Ga4Ca3Ge2 (C2/m) was studied in DFT-r2SCAN, where its Drude plasma energy ħΩ_p equals 2.97 eV, its root-mean-square Fermi velocity equals 5.61 ×10⁵ m/s, its bulk resistivity × electron mean free path equals 33.1 ×10⁻¹⁶ Ω m², its minimum plasma frequency equals 2.59 eV, its maximum plasma frequency equals 3.17 eV and its ρ0λ along the best axis equals 28.0 ×10⁻¹⁶ Ω m².